DFT results

Compound & Symmetry & Case & observed & Method & Remark & Result \\
\hline
HPbOBr & Pnma & (100) surface, 3.6 Å film & - & PET-OMAD-S (machine-learned potential) & - & surface energy σ 0.29 J m⁻² \\
Ga2 Nb1 Sc1(110) & P4/mmm, No. 123 & 8.2 Å film & - & PW91 & doubtful: it includes the strain energy of another functional's geometry & surface energy σ 1.12 J m⁻² \\
Co1 Fe1 Ni1 Pt1 & Pmmm, No. 47 & Pd-for-Ni substitution, 12.5% Pd & - & DFT (PBEsol) & - & cell parameter a 3.607 angstrom; b 3.630 angstrom; c lattice constant 3.684 angstrom; average distance from the dopant site to its 12 nearest neighbors 2.618 angstrom; atomic volume change ΔΩ/Ω0 1.270 % \\
Al2 B2 N3 P1 & Imm2, No. 44 & - & - & PBE+D3(BJ) & - & E_f -0.65 eV per atom \\
Ni1 Pd1 Si1(10-10) & P-62m, No. 189 & 10.6 Å film & - & DFT (PBEsol) & - & work function φ 4.82 eV \\
Ga1 In1 S3 & R3c, No. 161 & - & - & PET-OMat-S (machine-learned potential) & - & bulk modulus K 67 GPa \\
ordered Cd0.5Zn0.5S & R3m, No. 160 & - & - & DFT (LDA) & - & calculated minimum direct band gap 1.042 eV \\
ordered Ta0.5Nb0.5Al3 & Cmmm, No. 65 & Hf-for-Nb substitution, under -0.75% of biaxial strain in the (010) plane ({001} on the underlying tetragonal axes), 1 in 4 & - & MACE-MPA-0 (machine-learned potential) & - & energy of substitution 0.26 eV \\
ordered Mg0.75Zn0.25Se0.25S0.75 & Amm2, No. 38 & - & - & DFT (PBEsol) & doubtful & average electronic part of the relative permittivity 6.755 \\
beta-silicon carbide & - & P-for-C substitution, 6.25% P & undoped SiC (cubic, F-43m): band gap 2.39 eV (300 K) & hybrid DFT (HSE06) & - & calculated max. energy gap near EF 1.494 eV; calculated gap between the highest occupied and lowest unoccupied levels 0.000 eV \\
ordered In0.5Ga0.5Se & R3m, No. 160 & - & - & DFT (r2SCAN) & - & me* 0.11 m₀ \\
MoN (molybdenum mononitride) & P63/mmc, No. 194 & neutral interstitial O, under -0.8% of biaxial strain in the (0001) plane, 32-atom cell & - & DFT (PBEsol) & - & maximum host-atom displacement Δr_max 0.504 angstrom \\
ordered Sn0.5Ge0.5O2 & P-421m, No. 113 & - & - & MACE-MPA-0 (machine-learned potential) & - & E_f -1.77 eV per atom \\
face-centered cubic elemental silver(001) & - & 16.0 Å film & - & DFT (LDA) & - & average nearest-neighbour interatomic distance 2.813 angstrom; film thickness (nucleus to nucleus) 13.92 angstrom; shortest interatomic distance d_min 2.798 angstrom \\
In2 Sr1 & Cmcm, No. 63 & K-for-Sr substitution, 1 in 8 & - & DFT (PBE) & - & cell parameter a 5.098 angstrom; b 8.828 angstrom; c lattice constant 8.169 angstrom; average distance from the dopant site to its 14 nearest neighbors 3.667 angstrom; atomic volume change ΔΩ/Ω0 0.707 % \\
ReMoWO9 & P3m1 & - & - & TPSS & - & density of states within about 0.4 eV of the Fermi energy 0.139 states/eV per atom \\